{"compound": "4H-SiC", "space_group": "P63mc", "system": "Ti on Si's site next to interstitial O, 4H polytype, charge +1, spin 1/2, on the quasi-cubic site of Si, about Cs symmetry, nucleus: C with 3 Si at 1.86 to 1.89 Å and 1 Ti at 2.01 Å, 3.03 Å from the atom with the most spin", "method": "r2SCAN on HSE06 geometries", "Voronoi spin population of the atom [electrons]": 0.031}
{"compound": "baddeleyite-type HfO2", "system": "defect pair of a nitrogen-on-oxygen substitution and a strontium-on-hafnium substitution, charge +2, spin 1/2, on the O site with 3 Hf at a mean 2.08 Å, about C1 symmetry, nucleus: Hf with 7 O at 2.02 to 2.24 Å and 1 N at 2.56 Å, 2.56 Å from the atom with the most spin", "method": "r2SCAN on HSE06 geometries", "Voronoi spin population of the atom [electrons]": 0.002}
{"compound": "diamond cubic Si", "space_group": "Fd-3m, cubic", "system": "interstitial rhodium, charge +1, spin 1, about Td symmetry, nucleus: Si with 4 Si at 2.33 to 2.35 Å, 4.82 Å from the atom with the most spin, mean of 4 alike", "method": "DD-PBE0 on HSE06 geometries", "Voronoi spin population of the atom [electrons]": 0.002}
{"compound": "ordered Hf0.5Zr0.5O2", "space_group": "Pc, monoclinic", "system": "defect pair of a lanthanum-on-hafnium substitution and a magnesium-on-hafnium substitution, polar orthorhombic phase, Hf and Zr in alternate (001) planes, charge 0, spin 1/2, about C1 symmetry, nucleus: Hf with 8 O at 2.04 to 2.58 Å, 2.58 Å from the atom with the most spin", "method": "PBEsol on HSE06 geometries", "remark": "a lower, rearranged state exists", "Voronoi spin population of the atom [electrons]": -0.007}